Computed values

BaPdSn [No. 194] by vdW-DF-C09 => formation energy -0.69 eV per atom
Ta2TiB6 [P6/mmm] by DFT-r2SCAN => resistivity from phonons at 300 K (in the basal plane) 6.282 μΩ cm, resistivity from phonons at 300 K (along c) 6.091 μΩ cm, electron-phonon coupling constant λ 0.405, electrons' mean free path at 300 K 13.21 nm
Ta2BeCo3 [No. 166] by DFT-HSE06 => volume 11.9 Å³ per atom
MgAgScTe3 [No. 8] by DFT-HSE06 => formation energy -0.90 eV per atom
CoIrSi4 [No. 166] by PET-OMat-S (machine-learned potential) => elastic constant C44 62.76 GPa, Poisson's ratio (Hill average) 0.373, longitudinal speed of sound in a polycrystal 5.698 km/s, transverse speed of sound in a polycrystal 2.562 km/s, elastic Debye temperature 354.8 K
Ca3AlAsO3 [No. 194] by DFT-r2SCAN (remark: without LO-TO splitting) => highest zone-center phonon 986 cm⁻¹
HfZr2 [No. 191] by rev-vdW-DF2 (remark: without LO-TO splitting) => highest zone-center phonon 168 cm⁻¹
half-Heusler ScPtSb by r²SCANh => calculated band gap 1.11 eV
B3PAsSb [No. 8] by HLE17 => electron effective mass 0.33 electron masses
CaZnAl2 [No. 166] by DFT-r2SCAN => formation energy -0.18 eV per atom
InGa5TlSb7 [No. 160] by HSE12s => calculated band gap 0.00 eV
In2AlAs3 [No. 156] by DFT-r2SCAN => formation energy -0.45 eV per atom
ScHfCu4 [No. 123] by PET-MAD-S 1.6 (machine-learned potential) => elastic constant C44 46.29 GPa, Poisson's ratio (Hill average) 0.346
CoB (cobalt monoboride) [No. 62] by DFT-r2SCAN => lowest optical phonon at the zone centre (negative if imaginary) 201.6 cm⁻¹
RbKNa2S2 [P4mm] by MACE-MPA-0 (machine-learned potential) => energy of mixing from KNaS and RbNaS in the P4/nmm structure 3.431 meV/atom
Cs3Au3P2 [No. 166], +1.5% strain applied along the [11-20] axis by DFT-HSE06 => lattice constant c 20.28 Å, density 6.494 g/cm³, mean distance to the nearest neighbour 2.861 Å, shortest distance from Au to its first shell of neighbours 2.386 Å, longest distance from Au to its first shell of neighbours 2.387 Å, mean transverse strain -0.437 %